With r2SCAN+rVV10, we obtain for fluorinated bixbyite Y2O3(111), with 3.1 bridging F per nm², after adsorbing 4.1 HF per nm² (1.94 nm² cell) (remark: a rebuilt layer, which a real surface needn't reach; from a provisional projection) a mean F-Y ICOHP (added F bonded to 3 Y) of -2.49 eV and a mean F-Y bond order ICOBI (added F bonded to 3 Y) of 0.25.